Simulation summary

SrBe₂N₂ (I4/mcm) was studied in r2SCAN with the gap of HSE06, with independent particles, where its maximum principal index of refraction at λ = 1310 nm equals 2.16.

NaAs (P2₁/c) was studied in r2SCAN with the gap of HSE06, with independent particles, where its maximum principal index of refraction at λ = 1310 nm equals 3.32.

Al₂SiTe (I4̄2d) was studied in r2SCAN with the gap of HSE06, with independent particles, where its maximum principal index of refraction at λ = 1310 nm equals 3.14.

Within r2SCAN with the gap of HSE06, with independent particles, K2LiInAs2 (Cmce) is found to have a maximum principal index of refraction at λ = 1310 nm of 2.92.

Within r2SCAN with the gap of HSE06, with independent particles, InSiS₃ (P3̄1m) is found to have a maximum principal index of refraction at λ = 1310 nm of 2.63.

Within r2SCAN with the gap of HSE06, with independent particles, K₂GeAs₂ (Ibam) is found to have a maximum principal index of refraction at λ = 1310 nm of 2.86.